crystal	case	method	equilibrium length of the product's new O-H bond [Å]
α-quartz SiO2(0001) with a silanol number of 9.7 OH/nm² (all geminal)	etch step (*O)SiF3 + H(g) → *OH + SiF3(g) (H• breaking the last Si-O back bond, from the O side; once the site has reacted with 1 HF), supercell cross-section 1.44 nm²	r2SCAN+rVV10	0.98